Crystal & Symmetry & System & Theory & Lowest zone-center optical phonon frequency (negative if imaginary) [cm⁻¹] \\
\hline
YAgZnP2 & P3m1 & - & PET-MAD-S 1.6 (machine-learned potential) & 75.08 \\
ordered InP0.5As0.5 & P-4m2, tetragonal & - & PBE & 57.36 \\
Ga2CO & P3m1, trigonal & - & PBE & 113.4 \\
ordered Si0.5Ge0.5 & P3m1, trigonal & +1.5% [0001] uniaxial strain & Tersoff (force field) & 56.62 \\
SnCd2Se3 & I4/mmm, tetragonal & - & PET-OMAD-S (machine-learned potential) & 30.48 \\
CrAl3 & Pm-3m & on the lattice of CrIr3 & r2SCAN & 264.4 \\
GeZn3O4 & P3m1, trigonal & - & MACE-MPA-0 (machine-learned potential) & 27.47 \\
B3 zinc oxide & - & uniaxial [111] strain of +1.6%, laterally clamped & PBE & 348.6 \\